First-principles data

| Compound | Space group | System | measured | Theory | Remark | Result |
|---|---|---|---|---|---|---|
| tetragonal tungsten silicide (WSi2) | I4/mmm, No. 139 | substitutional Cu on the W site at a stacking fault on the (110) plane, R = 1/4[1-11] | - | r2SCAN | not checked against measurements | E_seg at the site nearest the fault plane, negative for binding 0.480 eV; segregation energy at the lowest-energy site near the fault (negative = bound) -0.319 eV |
| wurtzite GaN alloyed with Ca and Zr at 25% and 25% of the cation sites, respectively | - | no applied stress, one SQS realization with cell contents Ga24Ca12Zr12N48 | - | r2SCAN+rVV10 | not checked against measurements | a-axis lattice constant 3.467 Å; lattice constant c 5.272 Å |
| cubic Si | Fd-3m, No. 227 | substitutional Al on the Si site at the interstitial-type Frank partial dislocation, Burgers vector 1/3⟨111⟩, line along ⟨110⟩, fault plane (111), core structure: 5/7 ring, with every atom fourfold, one defect per 15.4 Å of line | - | HSE06 on r2SCAN geometries | the same calculation in r2SCAN missed its lab check | binding energy to the dislocation in charge state -1 (positive = attractive) 0.69 eV |
| reaction Co(Me-amd)2(g) + 2 SiH4(g) → CoSi2(s) + HMe-amd(g) + CH3NCNCH3(g) + 1/2 C2H4(g) + 4 H2(g) | - | HMe-amd: N,N'-dimethylacetamidine, Me-amd: N,N'-dimethylacetamidinate | - | RPBE//rev-vdW-DF2 | this method missed its lab check, putting depositions too far uphill | reaction energy from total electronic energies -1.26 eV; ΔG_rxn (200 °C, each gas at 1 bar) -3.38 eV; ΔG_rxn (300 °C, each gas at 1 bar) -3.78 eV; ΔG_rxn (400 °C, each gas at 1 bar) -4.19 eV |
| α-As2Te3 | - | Mg_i | - | HSE06 | - | d_min(Mg–Te), q = +2 2.89 Å |
| corundum (Al2O3) | - | P_Al, charge -3, spin 1/2, about C1 symmetry, nucleus: O with 3 Al at 1.82 to 1.87 Å and 1 P at 1.87 Å, 1.87 Å from the atom with the most spin | - | r2SCAN on HSE06 geometries | this charge is never the stable one | electric quadrupole interaction constant eQV_zz/h of O-17 1.57 MHz; Voronoi spin population of the atom 0.079 electrons |
| an adlayer of AlCl on Al-terminated Al3Ti(110) | - | 1.4 nm² cell | - | rev-vdW-DF2 | not checked against measurements; the surface itself rearranges | coverage-averaged adsorption energy at 8.6/nm², per adsorbate, negative when stable -1.89 eV; coverage-averaged adsorption energy at 11.4/nm², per adsorbate, negative when stable -1.67 eV |
| a-HfO2 with a surface OH coverage of 6.7 per nm² | - | reaction MoCl5 → MoCl4* + Cl*, at a gas pressure of 10 Pa, in a 1.19 nm² simulation cell | - | transition-state theory on r2SCAN+rVV10 | this method missed its lab check on sticking probabilities; one patch of a glass that a learned potential made; other bonds change too | log10 of the reverse rate constant in s⁻¹ at 250 °C 2.6; decadic logarithm of the reaction probability per incident molecule at 250 °C 0.0 |
| N(CH3)3 adsorbed on Cu(111) | - | - | - | r2SCAN+rVV10//rev-vdW-DF2 | the same calculation in rev-vdW-DF2 missed its lab check on binding energies | harmonic Gibbs free energy of adsorption at 10 Pa and 200 °C 0.20 eV; harmonic Gibbs free energy of adsorption at 10 Pa and 300 °C 0.44 eV; harmonic Gibbs free energy of adsorption at 10 Pa and 400 °C 0.69 eV |
| splitting of Al(CH2CHCH2)(CH3)2* into Al(CH3)2* + CH2CHCH2* on the mixed aluminum/cobalt-terminated CoAl(110) surface | - | - | - | rev-vdW-DF2 | this method missed its lab check; only an estimate, as no saddle converged | apparent activation barrier, referenced to the gas-phase reactant -2.63 eV |
| fragmentation of surface-bound SiFCH3 into surface-bound CH3 and SiF on the Si-terminated (021) plane of C49-type TiSi2 (a shortest, b longest) | - | - | - | rev-vdW-DF2 | this method missed its lab check | activation energy (Ea) relative to the adsorbed reactant state 1.17 eV |
| aqueous-phase [Pt(NH3)(H2O)3]2+ | - | square planar, S = 0 | - | B3LYP-D4/C-PCM with no outer waters | - | platinum–ammonia bond length 2.023 Å; d_min(Pt–OH2) 2.044 Å; longest Pt–OH2 bond length 2.085 Å |
| amorphous form of InGaZnO4 | - | In atom (with a share of the trapped electrons; neighbours O at 2.17, 2.19, 2.26, 2.37 and 2.55 Å; nearest metal Ga at 2.79 Å; 3.07 Å from the defect) at interstitial H (charge -1; as a hydroxyl; nearest metals Ga at 2.6 Å, Zn at 2.6 Å, Zn at 2.8 Å, In at 2.9 Å and In at 3.1 Å) | - | r2SCAN | not checked against measurements; a learned potential made the glass; metals trap two of the electrons, and in HSE06 such forms are almost never as stable as charge +1; without the cell's charged background, about 0.2 eV higher per unit of positive charge; with the core hole its sign may differ | initial-state ΔBE(In 1s) vs. the In mean in the defect-free film 0.37 eV; In 1s binding energy shift without final-state effects, relative to the same atom in the absence of the defect 0.06 eV |
| V_O near the a-Al2O3/a-InGaZnO4 interface | - | 2.4 Å into the amorphous InGaZnO4 from interface 1, total charge +1, reaction: H in the O vacancy → the vacancy + H on a nearby anion | - | r2SCAN | one path at one site in one model; the reactants have a lower arrangement; not checked against measurements | ETS − EIS 1.20 eV |
| gaseous Ta(NMe2) | - | name: (dimethylamido)tantalum | - | r2SCAN-D4//ωB97X-D3(BJ) | - | ΔE_elec (quintet − triplet) 0.18 eV |
| gas-phase reaction Rh(Me-amd)(C2H4)2 + H2 → RhH(C2H4)2 + HMe-amd | - | Me-amd: N,N'-dimethylacetamidinato | - | ωB97M(2)//PBE0-D3(BJ) | not checked against measurements | molar enthalpy of reaction, Δ_rH_m, at 298 K 112.0 kJ mol⁻¹ |
| hexagonal hafnium silicide (Hf5Si3) | P6_3/mcm, No. 193 | - | formation enthalpy -133.5 kcal/mol, or -0.7236 eV/atom (298 K) | r2SCAN+rVV10//rev-vdW-DF2 | - | heat of formation -0.81 eV atom⁻¹ |
| amorphous InGaZnO_x (In/Ga/Zn molar ratio 3/2/1) | - | O atom (neighbours Ga at 1.95 Å (which has 4 O), Ga at 1.98 Å (4 O), Zn at 2.00 Å (4 O), In at 2.06 Å (4 O); 2.88 Å from the defect) at an O vacancy holding one H (charge +1; as H on metal; the missing O was bonded to 2 In, 1 Ga and 1 Zn; nearest metals Ga at 1.9 Å, Zn at 2.5 Å, In at 2.7 Å, In at 3.1 Å and In at 3.6 Å) | - | LAK ΔSCF on r2SCAN geometries | not checked against measurements; a learned potential made the glass; without the cell's charged background, about 0.2 eV higher per unit of positive charge | EB(O 1s) − ⟨EB(O 1s, defect-free film)⟩ 1.57 eV |
| amorphous InGaZnO_x (In/Ga/Zn molar ratio 5/1/6) | - | In atom (bonded to 5 O and 1 H; to 6 O without the defect; 2.25 Å from the defect) at an O vacancy holding one H (charge +1; as H on metal; the missing O was bonded to 4 In; nearest metals In at 1.9 Å, In at 2.3 Å, In at 2.3 Å, In at 2.4 Å and In at 3.8 Å) | - | LAK on r2SCAN geometries | such values missed their lab check, which had only other elements; a learned potential made the glass | QCC C_Q for In-115 -349 MHz |
| ferroelectric orthorhombic ZrO2 | - | Cu_i, best-case growth conditions for incorporation, μ_Cu = 0 eV with the elemental standard state as zero | - | r2SCAN with HSE06 band edges | a lower state may be missing; not checked against measurements | formation energy (charge +3, Fermi level at VBM) -2.55 eV; formation energy (charge +2, Fermi level at VBM) -1.74 eV; formation energy (charge +1, Fermi level at VBM) 0.28 eV; formation energy (charge 0, Fermi level at VBM) 4.94 eV; formation energy (charge -1, Fermi level at VBM) 9.09 eV; energy of defect formation with the Fermi level at the gap centre 3.03 eV |
| near-interface Si dangling bond (back bonds: 2 Si, 1 O) in Al2O3 on Si(001) | - | 0.6 Å into the Si from interface 1, the upper (001) face of Si against Al2O3, total charge 0, reaction: Si-H + H2O → Si-OH + H2 | - | r2SCAN+rVV10 + transition-state theory with a kT/h prefactor | one path at one site in one model; not checked against measurements | log10 of the forward rate constant (s⁻¹) from the ZPE-corrected barrier at 125 °C -2.8; log10 of the forward rate constant (s⁻¹) from the ZPE-corrected barrier at 400 °C 3.8; log10(k_reverse [s⁻¹]) at 125 °C, incl. ZPE -4.0; log10(k_reverse [s⁻¹]) at 400 °C, incl. ZPE 3.2 |
| gas-phase reaction PtCl4 → PtCl3 + Cl | - | - | - | a collision-limit estimate on ωB97M(2)//PBE0-D3(BJ) | not checked against measurements; the functionals disagree widely | log10 of the upper-bound first-order rate constant (s⁻¹) in the high-pressure limit at 200 °C -2.1; log10 of the upper-bound first-order rate constant (s⁻¹) in the high-pressure limit at 300 °C 1.3; log10 of the upper-bound first-order rate constant (s⁻¹) in the high-pressure limit at 400 °C 3.6 |
| V_O near the a-HfO2/a-InGaZnO4 interface | - | 0.5 Å into the amorphous InGaZnO4 from interface 2, total charge 0, reaction: the O vacancy + H2 → 2 H on its cations | - | r2SCAN | one path at one site in one model; the H2 is bound to the site; the start is hardly a minimum; the reactants have a lower arrangement; only H's modes are counted, with one too many at the saddle; not checked against measurements | ZPE correction to Ea,fwd with ordinary hydrogen (protium) -0.052 eV; zero-point correction to the forward migration or reaction barrier for ²H -0.037 eV; zero-point energy correction to the reverse barrier for hydrogen -0.003 eV; ΔZPE of the reverse barrier with deuterium -0.002 eV; zero-point energy contribution to ΔE of reaction, with hydrogen -0.049 eV; ZPE correction to the reaction energy (D) -0.035 eV |
| α-cristobalite SiO2(101) with 2.4 OSiMe3 and 2.4 OH per nm² | - | etch step (*O)Si(CH3)3 + HF(g) + NH3(g) → (*O)SiF(CH3)2 + CH4(g) + NH3(g) (HF replacing CH3, with NH3 as the proton's relay), 1.63 nm² cell | - | ωB97M-V//r2SCAN+rVV10 with a CCSD(T) cluster correction | not checked against measurements; a better way to the gas may need less | total desorption energy of both gaseous products 0.65 eV |
| gaseous Mo(MeCp)2⁺ | - | cation of: bis(methylcyclopentadienyl)molybdenum | - | ωB97M-V//ωB97X-D3(BJ) | - | ground-state multiplicity 4 |
| hydrolysis of the Si–H bond of the silicon cluster model Si(SiH3)2F-H in water | - | associative reaction in pure water with 3 more waters included explicitly | - | r2SCAN-D4/SMD//B3LYP-D4 | this method missed its lab check | ΔG of the reactant complex vs. separated reactants (25 °C) 17.9 kJ mol⁻¹; free energy of the adduct intermediate relative to the isolated reactants at 25 °C 57.0 kJ mol⁻¹; ΔG(TS2, Si–H cleavage + H transfer) vs. separated reactants at 25 °C 53.8 kJ mol⁻¹; ΔG of the product complex vs. separated reactants (25 °C) -68.6 kJ mol⁻¹ |
| bond scission in CH2OH* yielding CHOH* + H* on hexagonal MoSi2(10-11) terminated by Si atoms | - | - | - | rev-vdW-DF2 | - | breaking C-H bond distance at the TS 1.70 Å; transition-state imaginary-mode wavenumber with immobile slab atoms, sign dropped 822 1/cm; net Bader charge of the adsorbate at the transition state -0.87 e; ZPE correction to Ea,fwd -0.18 eV |
| single gas-phase pair of neutral C and Tc atoms | - | different orbitals for different spins, lowest state found | - | scalar-relativistic r2SCAN | - | expectation value of S² at a separation of 0.45 Å 0.75; expectation value of S² at a separation of 0.5 Å 0.75; expectation value of S² at a separation of 0.6 Å 0.75; expectation value of S² at a separation of 0.7 Å 0.75; expectation value of S² at a separation of 0.8 Å 0.75; expectation value of S² at a separation of 0.9 Å 0.77 |
| 5-layer stack of InSe in AbbA BccB AbbA BccB AbbA stacking | - | stacking order: bottom → top, anions: uppercase | - | rev-vdW-DF2 | not checked against measurements | VBM energy with the top-side vacuum level set to zero -5.583 eV; energy of the conduction band bottom with the top-side vacuum level set to zero -5.066 eV |
| pre-reaction complex of the gas-phase silylation RuF5 + Si2H6 → Ru(SiH3)F4 + SiH3F | - | quartet PES | - | r2SCAN-D4//ωB97X-D3(BJ) | not checked against measurements | enthalpy change from the free reactants at 298 K -85.5 kJ mol⁻¹ |
| CH2CHCCH2* + O* -> CH2CCHCH* + OH* on Rh (111) | - | - | - | rev-vdW-DF2 | this method missed its lab check | barrier height from the separately adsorbed reactants 1.44 eV |
| the aqueous cleavage of the Sn-O bond of Sn(OH)3-OSn(OH)3 (a cluster model of SnO2) by OH⁻ | - | 6 further explicit waters, etchant at 1 mol/L, hydrolysis | - | ωB97M-V/C-PCM//B3LYP-D4 | this method missed its lab check; the change with temperature is unreliable; rough, as its top isn't a saddle; the metal has fewer neighbors than in many solids, so may react far more easily than its film; the metal may hold too few waters; ωB97M-V's barriers on metals are below measured ones; forms with a further bridge, which can be much lower, were left out | log10 of the reaction rate per bond in 1/s from the Eyring equation at 80 °C with 1 M etchant 6.9 |